DFT results

With rev-vdW-DF2, we obtain for cleavage of SiF4* into SiF3* and F* on CsCl-structured RuSi(110) with Ru/Si termination and 3.1 preadsorbed Cl per nm² (surface cell area 0.97 nm²) (remark: DFT didn't follow the whole path) a breaking F-Si bond distance at the TS of 1.68 angstrom, a rigid-slab imaginary frequency at the first-order saddle point, given as a positive number of 104 cm-1, a net Bader charge of the adsorbate at the transition state of -0.37 e and a zero-point energy correction to the forward activation energy of -0.03 eV. Calculations on SiHF3* → SiHF2* + F* on Pt(111) with rev-vdW-DF2 (remark: it probably has a faster way to split; DFT didn't follow the whole path) yield a breaking F-Si bond distance at the TS of 2.19 angstrom, a rigid-slab imaginary frequency at the first-order saddle point, given as a positive number of 117 cm-1, a net Bader charge of the adsorbate at the transition state of -0.06 e and a zero-point energy correction to the forward activation energy of -0.04 eV.